DFT results

At the HSE06 level, Bi2Sr2O2Se3 (C2/m, monoclinic) shows a formation energy of -1.57 eV per atom. At the HSE06 level, Ga2AlCa (Cmcm, orthorhombic) (remark: doubtful: it includes the strain energy of another functional's geometry) shows a formation energy of -0.34 eV per atom. According to HSE06, CuAuCa2P2 (P-6m2, hexagonal) (+0.5% biaxial strain in the (10-10) plane) (remark: without LO-TO splitting) has a highest zone-center phonon of 284 cm⁻¹. According to HSE06, Ga3CdRh2 (Fmmm, orthorhombic) has an elastic Debye temperature of 322.6 K. At the PET-MAD-S 1.6+D3(BJ) (machine-learned potential) level, ThCdK2TeS3 (Pm, monoclinic) shows a transverse speed of sound in a polycrystal of 2.014 km/s and an elastic Debye temperature of 218.0 K. According to WC, Y2AsN (P4/mmm, tetragonal) (at 2.5 GPa) (remark: without LO-TO splitting) has a highest zone-center phonon of 304 cm⁻¹. According to PBEsol, NbRu2Zr3N6 (P3m1, trigonal) has an elastic constant C33 of 372.0 GPa, an elastic constant C44 of 193.2 GPa, a Poisson's ratio (Hill average) of 0.273, a longitudinal speed of sound in a polycrystal of 7.750 km/s, a transverse speed of sound in a polycrystal of 4.329 km/s and an elastic Debye temperature of 651.7 K. At the r²SCAN level, CuAg2SbTe4 (I-42m, tetragonal) (+2% uniaxial strain along [100]) shows a calculated band gap of 0.00 eV. At the HSE06 level, In2KCs2I5 (C2/m, monoclinic) (remark: doubtful: it includes the strain energy of another functional's geometry) shows an energy of mixing from Cs3In2I5 and K3In2I5 in the C2/m structure of 1.835 meV/atom. At the r²SCAN level, Pd3CaGe (P4mm, tetragonal) shows a lattice constant a of 4.096 Å, a lattice constant c of 5.528 Å, a density of 7.734 g/cm³ and a mean distance to the nearest neighbour of 2.520 Å. At the PBEsol level, SrTa2S5O (Cm) shows a highest zone-centre vibration of the computed cell of 553.4 cm⁻¹. According to HSE12s, GaInTe2 (P3m1, trigonal) has a calculated band gap of 0.96 eV. At the PET-OMAD-S (machine-learned potential) level, Ni5Hf (Cmmm, orthorhombic) (-3% biaxial strain in the (100) plane) (remark: without LO-TO splitting) shows a highest zone-center phonon of 283 cm⁻¹. According to PET-MAD-S 1.6+D3(BJ) (machine-learned potential), Ga2Sr3O6 (I4/mmm, tetragonal) (remark: without LO-TO splitting) has a highest zone-center phonon of 655 cm⁻¹. At the HISS+SOC level, NbGe2 (I4/mmm, tetragonal) (on the lattice of VGe2) shows a calculated band gap of 0.00 eV. In the lab, unstrained NbGe2 (phase not stated) shows a band gap of 0 eV (metallic, no gap). At the PET-OMAD-S (machine-learned potential) level, PdWSi2 (P4/mmm, tetragonal) shows a lowest optical phonon at the zone centre (negative if imaginary) of 47.54 cm⁻¹.